- amorphous In-Ga-Zn oxide (In:Ga:Zn = 4:1:1), O atom (bonded to 2 In, 1 Ga and 1 Zn; 3.89 Å from the defect) at an O vacancy (charge +2; the missing O was bonded to 2 In, 1 Ga and 1 Zn; nearest metals Zn at 2.2 Å, Ga at 2.3 Å, In at 2.5 Å, In at 2.5 Å and Ga at 3.2 Å): r2SCAN meta-GGA (remark: not checked against measurements; a learned potential made the glass; includes a lasting rearrangement of the glass; without the cell's charged background, about 0.2 eV higher per unit of positive charge; with the core hole its sign may differ) O 1s binding energy shift in the initial-state approximation, relative to the O mean in the pristine film 0.57 eV, ΔEB(O 1s, initial state) with respect to the same site in the defect-free cell -0.07 eV
- a-InGaZnO4 (cooling rate 3 K/ps), Ga atom (with a share of the trapped electrons; neighbours O at 1.86, 1.87 and 1.91 Å; nearest metal In at 2.64 Å; 2.58 Å from the defect) at an O vacancy holding one H (charge -1; as H on metal; the missing O was bonded to 1 In, 1 Ga and 1 Zn; nearest metals Zn at 1.7 Å, In at 2.0 Å, Ga at 2.6 Å, Ga at 3.4 Å and Ga at 3.6 Å): r2SCAN meta-GGA (remark: such values missed their lab check; a learned potential made the glass; metals trap two of the electrons, and in HSE06 such forms are almost never as stable as charge +1) NQCC C_Q for Ga-71 29.4 MHz, EFG asymmetry parameter η 0.09
- amorphous In2O3, O atom (bonded to 4 In; 2.73 Å from the defect) at an O vacancy with one H 2.5 Å away (charge -1; as H on metal; the missing O was bonded to 3 In; the metals nearest to the vacant site are In at 1.7 Å, In at 2.0 Å, In at 2.5 Å, In at 3.3 Å and In at 4.0 Å): LAK on r2SCAN geometries (remark: such values missed their lab check; a learned potential made the glass; it may ionize in a larger cell; metals trap two of the electrons, and in HSE06 such forms are almost never as stable as charge +1) ¹⁷O quadrupolar coupling constant C_Q -2.08 MHz
- H-terminated diamond(100)-(2×1), one H per dimer atom, after adsorption of 4.0 HCl per nm², 1.01 nm^2 surface supercell: r2SCAN+rVV10 (remark: a rebuilt layer, which a real surface needn't reach; from a provisional projection) mean ICOHP of the intact C–C back bonds before modification, for surface C bonded to 1 H of the added atoms -10.65 eV, avg. ICOHP (C–C back bonds, intact), after modification, surface C bound to 1 added H -10.71 eV
- the reaction SiI2OC(CH3)(CHC(CH3)(O))* → acac* + SiI2* on Ni/Si-terminated NiSi(010) (axes b < a < c), acac: acetylacetonate: harmonic transition-state theory on rev-vdW-DF2 (remark: this method missed its lab check on barriers; the saddle has no imaginary mode on a rigid slab; the barrier may be too low, as DFT didn't follow the whole path) log₁₀ of the forward rate constant kf (s⁻¹) at 200 °C 4.0, log₁₀ of the forward rate constant kf (s⁻¹) at 300 °C 5.5, log₁₀ of the forward rate constant kf (s⁻¹) at 400 °C 6.6, log10 of the reverse rate constant in s⁻¹ at 300 °C, per site at unit coverages -1.3
- OH-terminated α-cristobalite SiO2(101) with 4.9 OH nm⁻² as single silanols, reaction O-B(OEt)2* + H2O → O-B(OH)(OEt)* + EtOH (co-reactant's ligand exchange; following O-H* + B(OEt)3 → O-B(OEt)2* + EtOH; the grafted B is bonded to one O of the surface), slab area 1.63 nm² per cell: RPBE//r2SCAN+rVV10 (remark: r2SCAN+rVV10 missed its lab check on barriers) activation energy from the adsorbed state 0.95 eV, saddle-point energy relative to the reactant asymptote 0.55 eV, reverse activation energy relative to the adsorbed products 0.88 eV, maximum rise in energy from any state to a later one on the full reaction and desorption profile 0.95 eV
- a-Ga-Zn-O (cation ratio Ga:Zn = 5:1), O atom (neighbours Ga at 1.87 Å (which has 4 O), Ga at 1.89 Å (4 O), Ga at 1.91 Å (4 O)), defect-free quenched configuration #6, spectral broadening 1 eV, measured ZnO peak used as the energy calibration standard: r2SCAN with half a core hole (remark: not checked against measurements; a learned potential made the glass) cross section at the 1st of 2 maxima in the O K-edge NEXAFS spectrum 1.37 Mb, oxygen K-edge photoabsorption cross section at peak 2 of 2 0.67 Mb
- the third intermediate in the aqueous cleavage of the Si-Si bond of SiF3-Si(SiH3)2GeH3 (a cluster model of SiGe) by OH⁻, 3 further explicit waters, etchant at 1 mol/L, associative path; at this point: with the bond broken and a new group on the center: B3LYP-D4/C-PCM interatomic distance r(Si-Si) for the bond to the departing group 4.216 Å